Calculated properties

According to r2SCAN meta-GGA, Cu<sub>4</sub>Hf<sub>3</sub>Si<sub>4</sub> (Immm, #71) has a minimum copper–silicon bond distance d<sub>min</sub> of 2.32 angstrom and a minimum hafnium–silicon bond distance d<sub>min</sub> of 2.76 angstrom.